DFT results

According to PBE0-D3(BJ)//ωB97X-D3(BJ), the SiH2⁺ + SiH2⁻ channel in electron-impact dissociation of gas-phase Si2H4 (parent molecule: disilene) (remark: not checked against measurements) has a thermochemical threshold energy at 0 K of 10.51 eV.

According to B2GP-PLYP-D3(BJ)//ωB97X-D3(BJ), ion-pair production in the gas phase (e + InH(NH3) → NH3⁺ + InH⁻ + e) (remark: not checked against measurements) has a thermochemical threshold energy at 0 K of 10.18 eV.

According to ωB97M-V//ωB97X-D3(BJ), the gas-phase ion-pair dissociation e⁻ + GeF2Cl2 → GeF2Cl⁺ + Cl⁻ + e⁻ (remark: not checked against measurements) has a thermochemical threshold energy at 0 K of 9.73 eV.

According to PBE0-D3(BJ)//ωB97X-D3(BJ), the electron-attachment-induced fragmentation of vapor-phase GaClBr into GaBr⁻ and neutral Cl (remark: not checked against measurements) has a thermochemical threshold energy at 0 K of 1.78 eV.